Nb on Hf's site next to Sc on Hf's site in monoclinic HfO2 [P21/c] (charge -1, spin 1/2, about C1 symmetry, nucleus: Hf with 7 O at 2.05 to 2.25 Å, 3.4 Å from the atom with the most spin) was studied in HSE06 hybrid DFT (remark: hardly checked against measurements for such a metal; the isotropic part lacks core polarization), where its ¹⁷⁷Hf isotropic hyperfine parameter a_iso equals 5.65 MHz and its axial part (A∥ − A_iso)/2 of the ¹⁷⁷Hf hyperfine tensor equals 0.52 MHz.